Computed values

r2SCAN meta-GGA predicts that the Σ13 (31-40) twin boundary in WC-type WC has a minimum C–C separation of 2.56 Å, a nearest-neighbor C-W distance (shortest) of 2.02 Å and a minimum W–W separation of 2.81 Å.